Simulation summary

Task: estimate the ωB97X-D3(BJ) result for gaseous As(OH)(OiPr)2⁻ (doublet, in loosely held pieces, anion of: hydroxydiisopropoxyarsine).
Answer: As Hirshfeld charge 0.03 e and As Hirshfeld spin population 0.70

Q: What does HSE06+D3(BJ) give for a regular Sn-Al bond with added 2 H near the interface of amorphous Al2O3 on SnO(001) (0.7 angstroms inside the SnO from interface 1) (remark: one site in one model; the passivant doesn't stay bonded at the defect; the defect moves or rebonds away from this site)?
A: The total spin moment in charge state +2 is 0.00 Bohr magnetons.

Q: What does DFT-HSE06 give for C on O's site next to Ga on Si's site in alpha-quartz SiO2 (P3221) (in its lowest form at each charge) (remark: the pair may not be bound; not checked against measurements)?
A: The charge-state transition level (−/2−) referenced to the VBM is 6.05 eV.

Q: What does HISS give for interstitial C near the interfaces of SiO$_2$ on 4H-SiC(0001) and (000-1) (4.5 Å inside the a-SiO$_2$ layer, measured from interface 2 with the C-face (000$\bar{1}$) of 4H-SiC, charge +2: bonded to 1 O + 1 Si, charge -2: bonded to 1 O + 2 Si) (remark: one site in one model; includes a wider rearrangement of the stack; the same calculation in HSE06 missed its lab check)?
A: The Fermi level above the 4H-SiC VBM at which charge states +1 and 0 have equal formation energy is 0.67 eV.

Q: What does r2SCAN+rVV10 give for a shorted ferroelectric capacitor with P4mm PbTiO$_3$(001) meeting the terminal Co plane of CoAl(001) at both interfaces (thickness 16 cation planes, TiO$_2$ at the lower interface and PbO at the upper, CsCl-type CoAl electrodes at the film's in-plane lattice constant, abrupt interfaces, one domain, P↑ pointing at the top interface, planes counted from the bottom, the interface P points away from) (remark: not checked against measurements)?
A: The cation–anion polar displacement along the film normal in cation plane 7 is 0.27 Å, the cation–anion polar displacement along the film normal in cation plane 8 is 0.35 Å, the cation–anion polar displacement along the film normal in cation plane 9 is 0.27 Å, the cation–anion polar displacement along the film normal in cation plane 10 is 0.35 Å, the cation–anion polar displacement along the film normal in cation plane 11 is 0.27 Å and the cation–anion polar displacement along the film normal in cation plane 12 is 0.35 Å.

Q: What does DD-r2SCAN give for a La–Y defect pair ($\mathrm{La_{Hf}}$–$\mathrm{Y_{Hf}}$) in ferroelectric orthorhombic HfO$_2$ (charge-state-specific ground-state geometry) (remark: not checked against measurements)?
A: The Ω$_{rel}$ at q = 0 is 20.0 Å^3, the strain derivative of the formation energy in charge state 0 under tensile biaxial strain in the (001) plane is -359 meV/% and the slope of defect formation energy vs. axial tensile strain, uniaxial stress in the [100] direction, q = 0 is -115 meV/%.

Q: What does r2SCAN with HSE06 band edges give for substitutional Ru on the Al site ($\mathrm{Ru_{Al}}$) in InAl$_3$P$_4$ (P$\bar{4}$3m) (ordered alloy, under the most favorable growth conditions for the defect, Δμ_Ru = -0.72 eV and Δμ_Al = -0.82 eV relative to the elemental phases) (remark: not checked against measurements)?
A: The formation energy at the VBM for charge state -3 is 9.78 eV and the formation energy with the Fermi level at midgap is 2.51 eV.

Q: What does r2SCAN+rVV10//rev-vdW-DF2 give for the reaction TiCl$_4$(gas) + 4 Si$_2$H$_6$(gas) ⟶ TiSi$_2$(solid) + 2 SiCl$_2$(gas) + 4 H$_2$(gas) + 4 SiH$_4$(gas) (remark: this method missed its lab check, putting depositions too far uphill)?
A: The electronic energy change of the reaction, ΔE is 2.69 eV, the ΔG$_{rxn}$ (200 °C, each gas at 1 bar) is -0.22 eV, the ΔG$_{rxn}$ (300 °C, each gas at 1 bar) is -0.76 eV and the ΔG$_{rxn}$ (400 °C, each gas at 1 bar) is -1.30 eV.

Q: What does HSE06-D3(BJ)//r2SCAN+rVV10 give for the etch step *Al + *OH + HF(g) + H2O(g) → *Al-F + H2O(g) + H2O(g) (HF turning OH into H2O, with H2O as the proton's relay) on AlN(10-10), with one OH on each top Al and one H on each top N (0.93 nm² cell) (remark: not checked against measurements; the surface is metastable, as it has a lower form)?
A: The simultaneous adsorption energy of both reactant molecules (below zero when bound) is -1.18 eV, the ΔE (separated reactants → separated products) is -0.38 eV, the E(separated products) − E(separated reactants) at the best site found is -0.38 eV, the ΔE (separated reactants → adsorbed products) is -1.26 eV and the total desorption energy of the two gaseous products is 0.88 eV.

Q: What does r2SCAN+rVV10//rev-vdW-DF2 give for the SiH$_2$Cl$_2$* → SiH$_2$Cl* + Cl* step on Si-terminated t-WSi$_2$(112) at a N(CH$_3$)$_2$ precoverage of 4.0 nm⁻² (1.24 nm² surface supercell) (remark: the same calculation in rev-vdW-DF2 missed its lab check on clean surfaces' barriers; the barrier may be too high, as the path starts above the reactants' lowest state)?
A: The activation energy (E$_a$) relative to the adsorbed reactant state is 1.04 eV, the activation energy of the reverse reaction from the separately adsorbed products is 1.88 eV, the transition-state level on the energy profile, with the gas-phase reactant as zero is 0.66 eV and the change in transition-state energy from the clean surface, with both energies relative to the gas is 0.48 eV.

Q: What does DFT-r2SCAN give for He bound to the Al vacancy in ScAl (Pm$\bar{3}$m) (He coordinated by 8 Sc and 6 Al)?
A: The He LVM energy (lowest of 3 modes, fixed host) is 33 meV, the He vibrational energy ħω (middle of three modes, frozen host lattice) is 33 meV and the highest vibrational mode energy ħω of He (host atoms fixed) is 33 meV.

Q: What does r2SCAN+rVV10 give for one Br atom on free-standing graphene with a divacancy rebuilt as three pentagons and three heptagons (remark: r2SCAN+rVV10 missed the one such barrier measured; bonds of the sheet break open; the atom probably desorbs more easily than it passes)?
A: The through-sheet diffusion barrier measured from the landing position is 8.67 eV.

Q: What does RPBE//rev-vdW-DF2 give for the reaction C6H6* → cyclo[CCHCHCHCHCH]* + H* on Si/Ti-terminated Ti5Si3(0001) (remark: not checked against measurements; the program warned about an electronic state)?
A: The ΔE of reaction with adsorbates at infinite separation is -0.62 eV.

Task: estimate the transition-state theory with Eckart tunneling on PW6B95-D3(BJ)//ωB97X-D3(BJ) result for the reaction Si(CH$_3$)$_2$(N(CH$_3$)$_2$)(OH)(g) + H$_2$O(g) → Si(CH$_3$)(N(CH$_3$)$_2$)(OH)$_2$(g) + CH$_4$(g) (remark: the same calculation in ωB97M-V missed its lab check on rates).
Answer: log10 of the bimolecular rate constant in cm³/(molecule·s) at 100 °C (high-pressure limit) -38.8, log10 of the bimolecular rate constant in cm³/(molecule·s) at 200 °C (high-pressure limit) -33.9, log10 of the bimolecular rate constant in cm³/(molecule·s) at 300 °C (high-pressure limit) -30.6 and log10 of the bimolecular rate constant in cm³/(molecule·s) at 400 °C (high-pressure limit) -28.2

Task: estimate the PW6B95-D3(BJ)//ωB97X-D3(BJ) result for the reactant complex of the gas-phase addition W((CH3)3CN)2(N(CH3)2)2 + SiH2Cl2 → W(SiH2ClNC(CH3)3)((CH3)3CN)(N(CH3)2)2Cl (calculated as a singlet) (remark: not checked against measurements).
Answer: ΔH_298 with respect to the isolated reactants -28.6 kJ/mol

Q: What does PW6B95-D3(BJ)//ωB97X-D3(BJ) give for the homogeneous gas-phase protolytic reaction between RhCl3 and CH3SH producing Rh(CH3S)Cl2 and HCl (remark: the same calculation in ωB97M-V missed its lab check on transition metals' reaction enthalpies; a ground state's spin is unsure)?
A: The 298 K reaction enthalpy is -83.1 kJ/mol.